First-principles data

RPBE ΔSCF on r²SCAN+rVV10 geometries gives a surface Cu atom (bonded to 7 Cu, and to Cl of the adsorbate; 0.1 Å above the adsorbate-free surface's top heavy atom; one of 4 alike) beside the adsorbed product of the step MoCl5 → MoCl4* + Cl* on clean Cu(110) surface (adsorbed at an areal density of 0.93/nm²) (remark: its lab check passed, but had no case like this; the product may have lower forms) an E_B(Cu 2p3/2) (E_F = 0, calibrated to one experimental line) of 932.44 eV and a binding energy offset of the copper 2p3/2 photoemission peak from the substrate's own peak of -0.37 eV.